Calculated properties

[r2SCAN+rVV10] polar orthorhombic (Pca21) Hf0.5Zr0.5O2 with Sc on 12.5% of the cation sites and compensating vacancies on 3.12% of the O sites, clamped to the polar phase's (001) plane at +2% biaxial strain, in its own lowest orientation, one quasi-random Hf14Zr14Sc4O62 cell (remark: not checked against measurements): smallest of the three pseudocubic lattice parameters = 4.989 angstrom, pseudocubic lattice parameter b_pc, with a_pc ≤ b_pc ≤ c_pc = 5.145 angstrom, largest pseudocubic lattice parameter = 5.320 angstrom
[HSE06 hybrid DFT] P42/nmc tetragonal HfO2 containing 3.12% scandium and 3.12% phosphorus on the metal sites, stress-free, Hf30ScPO64 SQS supercell, one configuration (remark: not checked against measurements; the tetragonal cell is distorted, and is tetragonal only on average): smallest of the three pseudocubic lattice parameters = 5.062 angstrom, pseudocubic lattice parameter b_pc, with a_pc ≤ b_pc ≤ c_pc = 5.066 angstrom, largest pseudocubic lattice parameter = 5.187 angstrom
[r2SCAN+rVV10] antipolar orthorhombic (Pbca) Hf0.5Zr0.5O2 doped with 6.25 cat.% Gd, charge-compensated by oxygen vacancies on 1.56% of the O sites, on a (001) polar-phase template at +2% epitaxial strain, in its own energetically favored orientation, one Hf15Zr15Gd2O63 quasirandom configuration (remark: not checked against measurements): smallest of the three pseudocubic lattice parameters = 4.956 angstrom, pseudocubic lattice parameter b_pc, with a_pc ≤ b_pc ≤ c_pc = 5.159 angstrom, largest pseudocubic lattice parameter = 5.374 angstrom
[r2SCAN+rVV10] Hf0.5Zr0.5O2 in the antipolar Pbca structure, dual-substituted on the cation sublattice with 6.25% Sc and 3.12% W, stress-free, Zr15Hf14Sc2WO64 SQS supercell, one configuration (remark: not checked against measurements): smallest of the three pseudocubic lattice parameters = 5.002 angstrom, pseudocubic lattice parameter b_pc, with a_pc ≤ b_pc ≤ c_pc = 5.060 angstrom, largest pseudocubic lattice parameter = 5.230 angstrom
[DFT (PBEsol)] tetragonal (P42/nmc) HfO2 with Y on 6.25% of the cation sites and H on 3.12% of the anion sites, stress-free, one quasi-random Hf30Y2O62H2 cell (remark: not checked against measurements): smallest of the three pseudocubic lattice parameters = 5.056 angstrom, pseudocubic lattice parameter b_pc, with a_pc ≤ b_pc ≤ c_pc = 5.066 angstrom, largest pseudocubic lattice parameter = 5.160 angstrom
[r2SCAN+rVV10] antipolar orthorhombic (Pbca) Hf0.5Zr0.5O2 doped with 12.5 cat.% Gd, charge-compensated by oxygen vacancies on 3.12% of the O sites, on a (001) polar-phase template at +2% epitaxial strain, in its own energetically favored orientation, one Hf14Zr14Gd4O62 quasirandom configuration (remark: not checked against measurements): smallest of the three pseudocubic lattice parameters = 5.006 angstrom, pseudocubic lattice parameter b_pc, with a_pc ≤ b_pc ≤ c_pc = 5.189 angstrom, largest pseudocubic lattice parameter = 5.373 angstrom
[r2SCAN meta-GGA] La-doped tetragonal (P42/nmc) HfO2 with La on 6.25% of cation sites and compensating vacancies on 1.56% of O sites, on a (111) polar-phase template at +3% epitaxial strain, in its own energetically favored orientation, one Hf30La2O63 quasirandom configuration (remark: not checked against measurements; the tetragonal cell is distorted, and is tetragonal only on average): smallest of the three pseudocubic lattice parameters = 5.158 angstrom, pseudocubic lattice parameter b_pc, with a_pc ≤ b_pc ≤ c_pc = 5.160 angstrom, largest pseudocubic lattice parameter = 5.259 angstrom
[DFT-LDA] Ho-doped monoclinic HfO2 (P21/c) with Ho on 12.5% of cation sites and charge-compensating vacancies on 3.12% of O sites, stress-free, Hf28Ho4O62 SQS supercell, one configuration (remark: not checked against measurements): smallest of the three pseudocubic lattice parameters = 5.098 angstrom, pseudocubic lattice parameter b_pc, with a_pc ≤ b_pc ≤ c_pc = 5.154 angstrom, largest pseudocubic lattice parameter = 5.249 angstrom
[r2SCAN+rVV10] antipolar orthorhombic ZrO2 (Pbca) with 3.12% of the cations replaced by Al and 1.56% of the anions by H, stress-free, Zr31AlO63H SQS supercell, one configuration (remark: not checked against measurements): smallest of the three pseudocubic lattice parameters = 5.023 angstrom, pseudocubic lattice parameter b_pc, with a_pc ≤ b_pc ≤ c_pc = 5.066 angstrom, largest pseudocubic lattice parameter = 5.243 angstrom
[DFT (PBEsol)] polar orthorhombic (Pca21) Hf0.5Zr0.5O2 with La on 12.5% of the cation sites and compensating vacancies on 3.12% of the O sites, clamped to the polar phase's (001) plane at +2% biaxial strain, in its own lowest orientation, one quasi-random Hf14Zr14La4O62 cell (remark: not checked against measurements; the best-oriented polar phase is strongly distorted): smallest of the three pseudocubic lattice parameters = 5.052 angstrom, pseudocubic lattice parameter b_pc, with a_pc ≤ b_pc ≤ c_pc = 5.208 angstrom, largest pseudocubic lattice parameter = 5.384 angstrom
[r2SCAN+rVV10] antipolar orthorhombic (Pbca) Hf0.75Zr0.25O2 doped with 6.25 cat.% Si, stress-free, Hf23Zr7Si2O64 SQS supercell, one configuration (remark: not checked against measurements): smallest of the three pseudocubic lattice parameters = 4.985 angstrom, pseudocubic lattice parameter b_pc, with a_pc ≤ b_pc ≤ c_pc = 5.052 angstrom, largest pseudocubic lattice parameter = 5.188 angstrom
[DFT-LDA] Eu-doped monoclinic ZrO2 (P21/c) with Eu on 6.25% of cation sites and charge-compensating vacancies on 1.56% of O sites, stress-free, Zr30Eu2O63 SQS supercell, one configuration (remark: not checked against measurements): smallest of the three pseudocubic lattice parameters = 5.128 angstrom, pseudocubic lattice parameter b_pc, with a_pc ≤ b_pc ≤ c_pc = 5.187 angstrom, largest pseudocubic lattice parameter = 5.277 angstrom
[DFT (PBEsol)] antipolar orthorhombic (Pbca) Hf0.75Zr0.25O2 doped with 3.12 cat.% Ba, charge-compensated by oxygen vacancies on 1.56% of the O sites, stress-free, Hf23Zr8BaO63 SQS supercell, one configuration (remark: not checked against measurements): smallest of the three pseudocubic lattice parameters = 5.003 angstrom, pseudocubic lattice parameter b_pc, with a_pc ≤ b_pc ≤ c_pc = 5.085 angstrom, largest pseudocubic lattice parameter = 5.250 angstrom